DFT results

At the r2SCAN level, α-WC shows an energy given off on taking up solid Ni of 0.00 eV per Ni atom and a mass that the first step takes up as Ni of 0.0 %.